Simulation summary

CrRhPd6 (space group P4/mmm) (-1% (110) biaxial strain) was studied in r2SCAN (remark: doubtful), where its N(E) within ~0.4 eV of E_F equals 1.334 states/eV per atom, its maximum local spin moment equals 3.422 Bohr magnetons, its E_strained − E_unstrained equals 1.668 meV per atom and its direction-averaged in-plane stress σ_ip (positive for tension) equals -1.796 GPa.
In5Ga3Te8 (space group P3m1) (on the lattice of In5Ga3Se8) was studied in PBEsol, where its N(E) within ~0.4 eV of E_F equals 0.060 states/eV per atom.
Within optPBE-vdW, Co2PtCu8 (space group C2/m) is found to have a N(E) within ~0.4 eV of E_F of 0.703 states/eV per atom, a near-E_F spin polarization of -52.15 % and a maximum local spin moment of 1.545 Bohr magnetons.
ZrTa2Fe3 (space group P4/mmm) (without spin polarization) was studied in LDA (VWN), where its N(E) within ~0.4 eV of E_F equals 1.093 states/eV per atom.
TaW3SSe7 (space group P3m1) (-0.5% axial strain in the [11-20] direction) was studied in r2SCAN+D3(BJ), where its N(E) within ~0.4 eV of E_F equals 0.197 states/eV per atom, its E_strained − E_unstrained equals 0.312 meV per atom and its σ (uniaxial, tension positive) equals -0.930 GPa.
Within rev-vdW-DF2, HfPtVS6 (space group P-31m) is found to have a N(E) within ~0.4 eV of E_F of 0.353 states/eV per atom, a near-E_F spin polarization of 63.51 %, a maximum local spin moment of 1.025 Bohr magnetons and a configurational energy (P312 ordering taken as zero) of -18.00 meV per atom.
HfTa2TiO8 (space group P2/m) (under 5 GPa pressure) was studied in PBEsol, where its N(E) within ~0.4 eV of E_F equals 0.392 states/eV per atom, its near-E_F spin polarization equals 37.19 % and its maximum local spin moment equals 0.549 Bohr magnetons.
Ru3Pd3Al5Sn (space group Cmm2) (+1% equibiaxial strain in (001), other strain components zero) was studied in r2SCAN, where its N(E) within ~0.4 eV of E_F equals 0.227 states/eV per atom, its E_strained − E_unstrained equals 3.808 meV per atom and its direction-averaged in-plane stress σ_ip (positive for tension) equals 4.272 GPa.
Fe8InGaAl6 (space group Fmmm) (ferromagnetic order) was studied in r2SCAN, where its N(E) within ~0.4 eV of E_F equals 0.938 states/eV per atom, its near-E_F spin polarization equals -59.14 % and its maximum local spin moment equals 2.175 Bohr magnetons.
Within PBEsol+SOC, CeCoAl4 (space group Cmcm) is found to have a N(E) within ~0.4 eV of E_F of 1.248 states/eV per atom.
Within HSE06+D3(BJ), Ti2AsPSe8 (space group C2/m) (-2.4% biaxial strain in the (001) plane) is found to have a N(E) within ~0.4 eV of E_F of 0.244 states/eV per atom.
Zr3TaAl2C2 (space group P-3m1) was studied in vdW-DF2, where its N(E) within ~0.4 eV of E_F equals 0.426 states/eV per atom.
Within LDA, PuAl3 (space group Pm-3m) is found to have a N(E) within ~0.4 eV of E_F of 1.072 states/eV per atom and a maximum local spin moment of 4.741 Bohr magnetons.
Within BLYP, Hf4GaO8 (space group F-43m) (-1.5% biaxial strain in the (001) plane) is found to have a N(E) within ~0.4 eV of E_F of 0.226 states/eV per atom.
SrMoW5S8 (space group P1) was studied in revTPSS, where its N(E) within ~0.4 eV of E_F equals 0.427 states/eV per atom.
Within rev-vdW-DF2, distorted 1T-NbTe2 is found to have a N(E) within ~0.4 eV of E_F of 0.429 states/eV per atom.
Within r2SCAN, Zr2Co2GeSb (space group I-42d) is found to have a N(E) within ~0.4 eV of E_F of 1.132 states/eV per atom.
Within PBEsol, YLuCu4O8 (space group I-4) is found to have a N(E) within ~0.4 eV of E_F of 0.399 states/eV per atom, a near-E_F spin polarization of 25.70 % and a maximum local spin moment of 0.228 Bohr magnetons.
Within PBEsol, Fe2Co3Ga (space group P-3m1) (+2% (0001) biaxial strain) is found to have a N(E) within ~0.4 eV of E_F of 0.625 states/eV per atom, a near-E_F spin polarization of -38.68 %, a maximum local spin moment of 2.791 Bohr magnetons and a direction-averaged in-plane stress σ_ip (positive for tension) of 8.422 GPa.
Cu4Ge2Se3S3 (space group Pm) was studied in OFR2, where its N(E) within ~0.4 eV of E_F equals 0.627 states/eV per atom.
Within optB86b-vdW+SOC, TiWAl10 (space group P312) is found to have a N(E) within ~0.4 eV of E_F of 0.495 states/eV per atom, a maximum local spin moment of 0.323 Bohr magnetons and a maximum on-site orbital magnetic moment (absolute value) of 0.009 Bohr magnetons.
PdPt3Se8 (space group R-3) (+2.4% (0001) biaxial strain) was studied in GFN1-xTB (tight binding), where its N(E) within ~0.4 eV of E_F equals 0.483 states/eV per atom, its E_strained − E_unstrained equals 7.583 meV per atom and its direction-averaged in-plane stress σ_ip (positive for tension) equals 2.437 GPa.
ordered W0.75Mo0.25Si2 (space group Cmmm) was studied in TPSS, where its N(E) within ~0.4 eV of E_F equals 0.126 states/eV per atom.
Ni2N (space group Pbcn) was studied in LDA, where its N(E) within ~0.4 eV of E_F equals 0.922 states/eV per atom.